DFT results

TPSSh run on Cd8SeSTe6 (Pm) (remark: doubtful: it includes the strain energy of another functional's geometry) finished: mixing energy relative to Cd₄STe₃ and Cd₄SeTe₃ in the R3m structure = -0.438 meV/atom